Q: What does MACE-MPA-0 (machine-learned potential) give for SrAgO2 (C2/m)?
A: The formation enthalpy is -1.6 eV per atom.

Q: What does r²SCAN give for HfTiNiSi<sub>3</sub> (Amm2, #38) (remark: doubtful: it includes the strain energy of another functional's geometry)?
A: The formation enthalpy is -0.5 eV per atom.

Task: estimate the PBEsol+D3(BJ) result for Al<sub>8</sub>P<sub>5</sub>As<sub>3</sub> (Pm, #6) (remark: doubtful: it includes the strain energy of another functional's geometry).
Answer: formation enthalpy -0.4 eV per atom

Task: estimate the PET-MAD-S 1.6 (machine-learned potential) result for Hf2CuGe2 (C2/m).
Answer: formation enthalpy -0.6 eV per atom